DFT results

PBE+D3(BJ) predicts that a 2D sheet of platinum(IV) sulfide (space group #164) (2 ML) has a cleaving energy of 0.61 J m-2.